ordered Sc₀.₁₂₅Al₀.₈₇₅N [Cm, no. 8], rhenium dopant on an aluminum site (Re_Al), ordered alloy, Wyckoff position 2a, coordinated by 4 N at an average distance of 1.91 Å
functional: DD-RSH-CAM
shortest Re–N bond length, q = -2: 2.12 Å
distance of the Re atom from the lattice site, charge -2: 0.37 Å
shortest Re–N bond length, q = -3: 2.09 Å
distance of the Re atom from the lattice site, charge -3: 0.45 Å